Computed values

## triclinic C6H5BrN2 (space group #2), at 2 GPa
LDA results
remark: doubtful
effective mass of electrons: 4.03 m₀